{"formula": "NbTi2HfN4", "sg": "P4mm", "case": "Cr_{Ti} (site 1 of 2), 1 in 8", "xc": "HSE12s", "maximum atom-resolved spin moment [μB]": 2.462}
{"formula": "Cu4ZrMg3", "sg": "R-3m", "case": "(10-10) facet, 3.8 Å film", "xc": "DFT-HSE06", "remark": "doubtful: it includes the strain energy of another functional's geometry", "surface energy σ [J/m²]": 1.38}
{"formula": "AlGaMgO4", "sg": "C2/m", "case": "Cd_{Ga}, 1 in 6", "xc": "DFT-HSE06", "ΔE_sub [eV]": 5.23}
{"formula": "Nb5Ta3Si6", "sg": "Amm2", "xc": "SevenNet-l3i5 (machine-learned potential)", "enthalpy of formation [eV atom⁻¹]": -0.38}
{"formula": "Hf2ZrTiO8", "sg": "P-42m", "case": "neutral Hf interstitial, 24-atom cell, from the pure elements", "xc": "DFT-HSE06", "remark": "doubtful: it includes the strain energy of another functional's geometry", "formation energy E_f [eV]": 3.08}
{"formula": "CuC4N2H4Cl2", "case": "Cd substituting for Cu in a sheet, 1 in 4", "xc": "DFT-PBEsol", "remark": "doubtful: the cells may be in different spin or electronic states, so their differences needn't come from the stated change", "ionization potential (IP) [eV]": 5.51}
{"formula": "Cu4Ti3Si2", "sg": "P-62m", "xc": "PET-MAD-S 1.6 (machine-learned potential)", "Hill shear modulus [GPa]": 73.93, "Young's modulus E in the Hill approximation [GPa]": 189.8, "single-crystal elastic constant C11 [GPa]": 239.2, "single-crystal elastic constant C12 [GPa]": 84.10, "single-crystal elastic constant C13 [GPa]": 115.9, "single-crystal elastic constant C33 [GPa]": 205.8}
{"formula": "Al4Ni2PtCo", "sg": "I4/mmm", "xc": "SCAN+rVV10", "density of states N(E) averaged over approximately EF ± 0.4 eV [states/eV per atom]": 0.324, "spin polarization near the Fermi level [%]": -1.26, "maximum atom-resolved spin moment [μB]": 1.387}
{"formula": "TiCsSeS2", "sg": "P-1", "case": "(100) facet, 10.8 Å film", "xc": "HSEsol+SOC", "electron affinity [eV]": 3.61}
{"formula": "L21 AlCo2Nb", "case": "Cu_{Co}, 25% Cu", "xc": "WC", "density of states N(E) averaged over approximately EF ± 0.4 eV [states/eV per atom]": 0.542, "spin polarization near the Fermi level [%]": -5.62, "net spin magnetisation per cell [μB]": 2.289, "maximum atom-resolved spin moment [μB]": 1.155}
{"formula": "trirutile-type Ta2NiO6", "case": "Ag_{Ta}, 25% Ag", "xc": "r²SCAN+rVV10", "net spin magnetisation per cell [μB]": 2, "maximum atom-resolved spin moment [μB]": 0.950}
{"formula": "Zn5BeS3Se3", "sg": "Cm", "case": "Br_{S} (site 2 of 3), 1 in 9", "xc": "DFT-PBEsol", "remark": "doubtful: it relaxed to a cell whose proportions differ from the given one's by over 8%", "ΔE_sub [eV]": 1.95}
{"formula": "HfPt3Pd4", "sg": "Immm", "case": "(010) surface, 9.9 Å film", "xc": "r²SCAN+SOC", "work function φ [eV]": 4.86}
{"formula": "Cu2NiLa", "sg": "P-1", "case": "(001) facet, 6.0 Å film", "xc": "AM05", "work function φ [eV]": 3.77}
{"formula": "cubic perovskite MnTlCl3", "sg": "Pm-3m", "case": "neutral V_{Tl}, 30-atom cell", "xc": "DFT-r2SCAN", "mean radial shift ⟨Δr⟩ of the defect's first neighbours (negative if inward) [Å]": 0.088, "max. displacement of host atoms [Å]": 0.159}
{"formula": "Mg6CdZnO8", "sg": "C2/m", "case": "neutral F interstitial, 32-atom cell", "xc": "DFT-r2SCAN", "net spin magnetisation per cell [μB]": 1, "maximum atom-resolved spin moment [μB]": 0.519}